Calculated properties

Au4Cu5Zn, (100)-oriented film, around 13 Å in thickness, indices relative to the ordered structure's axes by WC → vacuum work function 4.71 eV
Mn5Fe (Cmmm) by r2SCAN (remark: doubtful) → electronic density of states near the Fermi level (within about 0.2 eV) 0.772 states/eV per atom, spin polarization near EF -8.55 %, largest atomic spin magnetic moment 2.858 μ_B
monoclinic Mo5Ag(110) surface (C2/m), 7.7 Å thick film by PBEsol → electronic density of states near the Fermi level (within about 0.2 eV) 0.864 states/eV per atom
monoclinic LaVOSe2(010) surface (C2/m), 5.8 Å thick film by HSE06 → total magnetic moment per atom 0.33 Bohr magnetons per atom
rhombohedral Li6UO6 (hexalithium uranate) (R-3m), (10-11) slab, 10.3 Å thick film by MACE-MPA-0 (machine-learned potential) → surface energy γ 0.49 J m⁻²
tetragonal SrCuZnGe2 (P4/nmm) by HSE06 → computed band-gap energy 0.00 eV
W2SeTe3 (Cm), As substituting for Se (site 2 of 2), 1 in 4 by HSE06 → computed largest Eg near the Fermi energy 0.693 eV, computed energy gap between occupied and unoccupied states 0.000 eV
rhombohedral Al3GaSbAs3 (R3m) by r2SCAN → ΔEf -0.47 eV atom⁻¹
CaPd2GeSi (I4mm), Al substituting for Si, 1 in 5 by r2SCAN+SOC (remark: doubtful: it includes the strain energy of another functional's geometry) → ΔE_sub 0.07 eV
LaCu2InO4 (P-3m1), (11-20) surface, 3.6 Å film by HSE06 → ⟨dNN⟩ 1.885 angstrom, extent of the slab's atomic coordinates along the surface normal 1.980 angstrom, shortest nearest-neighbor distance 1.788 angstrom
orthorhombic Cu2GeSe2Te(100) surface (Imm2), 8.1 Å thick film by PBEsol → E_vac − E_CBM 4.72 eV
hexagonal LiO (P63/mmc), Zn substituting for Li (site 1 of 2), 1 in 36 by EV93 → cell spin magnetic moment 0.997 μ_B, largest atomic spin magnetic moment 0.067 μ_B